Calculated properties

At the optB88-vdW//rev-vdW-DF2 level, AlH2(N(CH3)3)(ads) on W(110) (remark: the same calculation in rev-vdW-DF2 missed its lab check; some starts fell apart, so it may be short-lived) shows a formation energy taking Al(s), CH4(g), NH3(g) and H2(g) as the reference states of -0.70 eV. According to DFT-r2SCAN, a freestanding 0.84-nm-diameter nanowire oriented along the [100] direction of RhSi in P2_13, #198 (20 atoms per repeat, as Rh10Si10, 300 K, current along the wire) (remark: not checked against measurements) has a ballistic conductance at -0.2 eV relative to the Fermi level of 2.82 G₀, a ballistic conductance at -0.1 eV relative to the Fermi level of 1.72 G₀, a ballistic conductance at +0.1 eV relative to the Fermi level of 2.14 G₀ and a ballistic conductance at +0.2 eV relative to the Fermi level of 2.59 G₀. At the r2SCAN+rVV10 level, a top Zr atom (originally bonded to already come out onto the surface, 6.4 Å from its site, and has 6 F) carrying 2 CH3 (the surface has 2 F fewer) on fluorinated m-ZrO2(-111) with 18.0 F/nm² (in a rebuilt form of the surface, 1.33 nm² cell) (remark: includes a rearrangement of the surface; the surface has many rebuilt forms, and lower ones may exist; the surface is metastable, as it has a lower form) shows a Bader charge of the Zr atom of 2.48 e, a combined Bader charge of the ligands of -0.90 e, an outward movement of the Zr atom of -1.29 Å, a minimum bond length of the Zr atom to the surface of 2.09 Å and a number of unbroken bonds between the Zr atom and the surface of 4. According to r2SCAN+rVV10, a substrate-free film of 10 cation layers cut parallel to (11-20) from a wurtzite-type GaN crystal (P63mc) (with 1 HCl taken up on each face per 29 Å² cell) (remark: not checked against measurements) has an average nearest-neighbour bond length in cation plane 1 counted inwards from the surface (mean of upper and lower faces) of 1.946 Å, an average nearest-neighbour bond length in cation plane 2 counted inwards from the surface (mean of upper and lower faces) of 1.940 Å, an average nearest-neighbour bond length in cation plane 3 counted inwards from the surface (mean of upper and lower faces) of 1.952 Å, an average nearest-neighbour bond length in cation plane 4 counted inwards from the surface (mean of upper and lower faces) of 1.948 Å and an average nearest-neighbour bond length in cation plane 5 counted inwards from the surface (mean of upper and lower faces) of 1.948 Å. According to rev-vdW-DF2, HCHO adsorbed on Ru(10-11) (remark: this method missed its lab check on binding energies) has a harmonic ΔG_ads at 200 °C, 10 Pa of -0.67 eV, a harmonic ΔG_ads at 300 °C, 10 Pa of -0.40 eV and a harmonic ΔG_ads at 400 °C, 10 Pa of -0.14 eV. At the DFT-r2SCAN level, N_{i}–Nb_{Hf} in monoclinic HfO2 in P2_1/c, #14 (charge +2, C1 symmetry, local vibrational mode: the only one) (remark: its lab check passed, but had no case like this) shows a ν_harm(¹⁵N) − ν_harm(¹⁴N) for isotopic substitution of the defect N of -15.4 1/cm and a ¹⁶O → ¹⁸O isotope shift of the harmonic frequency for an O atom 1.44 Å from the defect N atom of -15.3 1/cm. According to optB88-vdW//rev-vdW-DF2, CH3C(CH)CH3* dissociation to CH3C(C)CH3* + H* at the (111) surface of iridium (remark: not checked against measurements) has a reaction energy with each species adsorbed separately of -0.55 eV. At the ωB97M-V/SMD//B3LYP-D4 level, the first transition state in the aqueous cleavage of the Si-N bond of Si(NHSiH3)3-NH2 (a cluster model of silicon nitride) by H2O2 (keeping its O-O bond) (3 further explicit waters, etchant at 1 mol/L, associative path; at this point: Si-O forms) shows a Wiberg bond order between the central Si and the leaving N of 0.56, an intrinsic atomic orbital (IAO) charge on the Si center of 1.74 e, a leaving N atom charge (IAO) of -0.79 e and a Wiberg bond index (WBI) for the incipient Si–O bond of 0.14.